Simulation summary

Au2In2Sb (P-3m1) / DFT (r2SCAN) / lattice parameter along the a axis 4.464 Å / lattice parameter c 6.984 Å / mass density 10.27 g/cm^3 / ⟨dNN⟩ 2.812 Å